* YCuTe2 in P2/m, As-on-Te substitution (AsTe) (next to 2 Cu), 1 out of 16: PBEsol (remark: doubtful: it includes the strain energy of another functional's geometry) ΔE_sub 0.64 eV
* SrRh2Zn(10-10) surface in R-3m, film 7.6 angstroms in thickness: r²SCAN+D3(BJ)-ATM WF 3.74 eV
* Zr3NbCo8 in R3m: r²SCAN-L (remark: doubtful: it includes the strain energy of another functional's geometry) enthalpy of formation -0.21 eV atom⁻¹
* hexagonal GdInO3, Mn-on-In substitution (MnIn), 1 out of 6: OFR2 (remark: doubtful: it includes the strain energy of another functional's geometry) ΔE_sub -0.36 eV